Simulation summary

When an O atom (bonded to 2 In, 1 Ga and 1 Zn; to 1 In, 1 Ga and 1 Zn without the defect; 3.71 Å from the defect) at an O vacancy (charge 0; the missing O was bonded to 2 In and 1 Zn; nearest metals In at 1.6 Å, In at 2.3 Å, Ga at 2.8 Å, Zn at 2.9 Å and Ga at 3.4 Å) in non-crystalline In–Ga–Zn oxide with [In]:[Ga]:[Zn] = 3:2:1 is calculated with HSE06 on r2SCAN geometries (remark: such values missed their lab check; a learned potential made the glass), the C_Q(¹⁷O) is 3.92 MHz.
We ran LAK on r2SCAN geometries on an O atom (bonded to 2 In, 1 Ga and 1 Zn at 1.85 to 2.38 Å) in non-crystalline In–Ga–Zn oxide with [In]:[Ga]:[Zn] = 1:1:2 (defect-free, melt-quenched sample 5) (remark: such values missed their lab check; a learned potential made the glass) and found that its C_Q(¹⁷O) is 3.30 MHz.
We ran r2SCAN on an O atom (bonded to 2 Ga and 1 Zn; 3.53 Å from the defect) at an O vacancy (charge +2; the missing O was bonded to 2 Ga and 1 Zn; nearest metals Ga at 2.3 Å, Zn at 2.7 Å, Ga at 3.2 Å, Ga at 3.4 Å and Zn at 3.5 Å) in non-crystalline In–Ga–Zn oxide with [In]:[Ga]:[Zn] = 1:3:2 (remark: such values missed their lab check; a learned potential made the glass) and found that its C_Q(¹⁷O) is 5.20 MHz and its electric field gradient asymmetry parameter is 0.37.
We ran HSE06 on r2SCAN geometries on an O atom (bonded to 1 In, 1 Ga and 1 Zn; 3.45 Å from the defect) at interstitial H (charge -1; as a hydroxyl; nearest metals In at 2.7 Å, In at 2.8 Å, Ga at 3.2 Å, In at 3.5 Å and Zn at 3.5 Å) in InGaZnO4 (amorphous, quench rate = 270 K/ps) (remark: such values missed their lab check; a learned potential made the glass; it may ionize in a larger cell; metals trap two of the electrons, and in HSE06 such forms are almost never as stable as charge +1) and found that its C_Q(¹⁷O) is 6.12 MHz.
When an O atom (bonded to 3 In at 2.04 to 2.09 Å) in In2O3 in the amorphous state (defect-free, melt-quenched sample 1) is calculated with r2SCAN with semicore states (remark: such values missed their lab check; a learned potential made the glass), the C_Q(¹⁷O) is 3.67 MHz.
We ran HSE06 on r2SCAN geometries on an O atom (neighbours Zn at 1.95 Å (which has 4 O), In at 2.03 Å (6 O), In at 2.06 Å (5 O); 2.58 Å from the defect) at interstitial H (charge -1; as H on metal; nearest metals Ga at 1.6 Å, In at 2.1 Å, Ga at 2.9 Å, Ga at 3.3 Å and Ga at 3.7 Å) in non-crystalline In–Ga–Zn oxide with [In]:[Ga]:[Zn] = 2:1:1 (remark: such values missed their lab check; a learned potential made the glass; usually not the lowest form at this charge; includes a lasting rearrangement of the glass) and found that its C_Q(¹⁷O) is 5.47 MHz and its electric field gradient asymmetry parameter is 0.50.
We ran LAK on r2SCAN geometries on an O atom (bonded to 2 Ga and 1 Zn; 2.96 Å from the defect) at an O vacancy holding one H (charge +1; as H on metal; the missing O was bonded to 2 Ga and 1 Zn; nearest metals Ga at 1.8 Å, Zn at 2.0 Å, Ga at 2.5 Å, Zn at 3.1 Å and Ga at 3.3 Å) in a-Ga-Zn-O (cation ratio Ga:Zn = 2:1) (remark: such values missed their lab check; a learned potential made the glass; the sign means little, as η is near 1) and found that its C_Q(¹⁷O) is 4.66 MHz.
When an O atom (bonded to 1 Ga and 2 Zn; 2.88 Å from the defect) at interstitial H (charge +1; as a hydroxyl; nearest metals Ga at 2.4 Å, Zn at 2.5 Å, Zn at 2.5 Å, Zn at 2.6 Å and Zn at 2.8 Å) in a-Ga-Zn-O (cation ratio Ga:Zn = 1:2) is calculated with r2SCAN (remark: such values missed their lab check; a learned potential made the glass; includes a lasting rearrangement of the glass), the C_Q(¹⁷O) is 4.71 MHz and the electric field gradient asymmetry parameter is 0.88.
We ran LAK on r2SCAN geometries on an O atom (bonded to 3 Ga at 1.87 to 1.91 Å) in amorphous In-Ga-Zn oxide (In:Ga:Zn = 1:3:6) (defect-free, quenched sample 3) (remark: such values missed their lab check; a learned potential made the glass) and found that its C_Q(¹⁷O) is 5.30 MHz.
When an O atom (bonded to 2 In, 1 Ga and 1 Zn; 3.90 Å from the defect) at an O vacancy holding one H (charge -1; as H on metal; the missing O was bonded to 2 In and 1 Ga; nearest metals In at 1.9 Å, In at 2.1 Å, Ga at 2.9 Å, In at 3.1 Å and Ga at 3.2 Å) in non-crystalline In–Ga–Zn oxide with [In]:[Ga]:[Zn] = 4:2:3 is calculated with r2SCAN (remark: such values missed their lab check; a learned potential made the glass; it may ionize in a larger cell; metals trap two of the electrons, and in HSE06 such forms are almost never as stable as charge +1; includes a lasting rearrangement of the glass), the C_Q(¹⁷O) is 2.39 MHz and the electric field gradient asymmetry parameter is 0.29.
We ran HSE06 on r2SCAN geometries on an O atom (bonded to 1 In and 3 Zn; 2.46 Å from the defect) at an O vacancy holding two H (charge 0; as two H on metals; the missing O was bonded to 1 In, 2 Ga and 1 Zn; nearest metals Ga at 1.8 Å, Ga at 2.1 Å, In at 2.1 Å, Zn at 2.6 Å and Zn at 3.6 Å) in non-crystalline In–Ga–Zn oxide with [In]:[Ga]:[Zn] = 1:2:1 (remark: such values missed their lab check; a learned potential made the glass) and found that its C_Q(¹⁷O) is 1.74 MHz.
We ran HSE06 on r2SCAN geometries on an O atom (of a hydroxyl; neighbours In at 2.12 Å (which has 6 O), Zn at 2.13 Å (5 O), In at 2.31 Å (6 O); H at 0.973 Å; 0.97 Å from the defect) at interstitial H (charge -1; as a hydroxyl; nearest metals In at 2.5 Å, Zn at 2.6 Å, In at 2.7 Å, In at 2.7 Å and In at 3.0 Å) in non-crystalline In–Ga–Zn oxide with [In]:[Ga]:[Zn] = 4:1:1 (remark: such values missed their lab check; a learned potential made the glass; it may ionize in a larger cell; metals trap two of the electrons, and in HSE06 such forms are almost never as stable as charge +1) and found that its C_Q(¹⁷O) is -5.79 MHz and its electric field gradient asymmetry parameter is 0.34.